Computed values

Calculations on hydrogen on the oxygen site in rubidium fluorosulfite (space group #11) (doped with 12.5% hydrogen) with optB88-vdW yield a M_tot per cell of 1 μ_B and a maximum site-projected spin moment of 0.346 μ_B.
With DFT-PBEsol, we obtain for a slab model of the (010) surface of Pd3P (approximately 7 Å thick, with Pt on the outermost Pd sites) an electron work function of 5.35 eV.
Calculations on antimony on the silicon site (3-fold site) in Si2CGe (space group #156) (1 out of 18) with PET-OMat-S (machine-learned potential) yield a ΔE_sub of 1.21 eV.
Calculations on delafossite PdCoO2 (space group R-3m) with SCAN yield a mean density of states in a window of roughly ±0.2 eV centred on E_F of 0.113 states/eV per atom.
With DFT (r2SCAN), we obtain for a (311)-oriented surface of thorium hexaboride (space group #221) (slab thickness = 3.7 Å) a mean density of states in a window of roughly ±0.2 eV centred on E_F of 0.378 states/eV per atom.
Calculations on a sheet of HfZrS4 (space group P2/m) (2 layers) with PBE+D3(BJ) yield an ionization energy of 6.34 eV.
Calculations on a (10-10)-oriented surface of B4 zinc oxide (slab thickness = 8.5 Å) with DFT-PBEsol yield a surface formation energy of 1.21 J/m^2.
Calculations on CrNbS2Se2 (space group P2/m) with rev-vdW-DF2 yield a V/N of 19.5 Å³/atom.
With DFT-PBE, we obtain for bromine on the sulfur site (next to 4 Hg) in Hg2ZnS2Se (space group #156) (doped with 12.5% bromine) an a-axis lattice constant of 4.189 Å, a unit-cell edge length c of 10.56 Å, an average bond length at the dopant site (4 nearest neighbors) of 2.992 Å and a ΔV/V (per-atom volumes) of 3.603 %.
With PET-OMat-S (machine-learned potential), we obtain for Ta2WMo2 (space group #69) a minimum optical phonon frequency ω_min at the Γ point (imaginary modes negative) of 69.77 1/cm.
Calculations on a (100)-oriented surface of NbWMoSi6 (space group #42) (slab thickness = 9.1 Å) with DFT-PBEsol yield an electron work function of 4.20 eV.
With PET-OMat-S+D3(BJ) (machine-learned potential), we obtain for a (001)-oriented surface of cubic titanium disulfide (slab thickness = 7.2 Å) a surface formation energy of 0.69 J/m^2.
With DFT (LDA), we obtain for a neutral Ge vacancy (site 1 of 2) in ScGe2SbTe5 (space group P3m1) (36-atom cell, from the pure elements) (remark: doubtful: it includes the strain energy of another functional's geometry) a formation energy of 0.66 eV.
With DFT-PBE, we obtain for the (0001) surface of B6P (space group R-3m) (7.9 Å film) a CBM depth below vacuum of 4.26 eV.
With DFT-PBE, we obtain for a (11-20)-oriented surface of Cu2TeSe (space group #187) (slab thickness = 6.1 Å) a mean distance to the closest neighbouring atom of 2.429 Å, a vertical distance between the film's topmost and bottommost nuclei of 4.614 Å and a shortest interatomic distance d_min of 2.369 Å.
Calculations on yttrium orthoaluminate (space group #167) with DFT-PBE yield a formation energy from the elements of -3.30 eV atom⁻¹. Experimentally, YAlO3 (perovskite, Pnma) has a formation enthalpy of -1813.4 kJ/mol (298 K).
Calculations on a slab model of the (10-10) surface of tantalum hemicarbide (approximately 8 Å thick, with V on the outermost Ta sites) with DFT-PBEsol yield a mean density of states in a window of roughly ±0.2 eV centred on E_F of 0.724 states/eV per atom, a spin polarisation near the Fermi level of 20.49 % and a maximum site-projected spin moment of 1.191 μ_B.
With DFT-PBEsol, we obtain for TaWMo2 (space group Fm-3m) an a-axis lattice constant of 6.336 Å, a density of 14.54 g cm⁻³, a mean distance to the closest neighbouring atom of 2.744 Å and a shortest interatomic distance d_min of 2.744 Å.
With PBE+D3(BJ), we obtain for Sr6N2BiSb (space group #225) an effective mass of electrons of 0.19 m_e.
Calculations on the (110) surface of rock-salt PbSe (space group Fm-3m) (13.2 Å film) with rSCAN (remark: doubtful: it includes the strain energy of another functional's geometry) yield a surface formation energy of 0.35 J/m^2.
With DFT-PBE, we obtain for a (0001)-oriented surface of hcp gold (slab thickness = 12.2 Å) (remark: doubtful: the k-mesh, or the interpolation on it, may be too coarse) an electron work function of 5.35 eV. Experiment gives Au (phase not stated) a work function of 5.1 eV (clean surface in vacuum).
Calculations on Mo4AlCrN6 (space group #146) with PET-OMat-S (machine-learned potential) yield a V/N of 9.6 Å³/atom.
Calculations on a (110)-oriented surface of AuCuAl4 (space group #67) (slab thickness = 8.8 Å) with DFT-PBEsol yield an electron work function of 4.43 eV.
With HSE03, we obtain for a two-dimensional crystal of gallium telluride an ionization energy of 5.62 eV.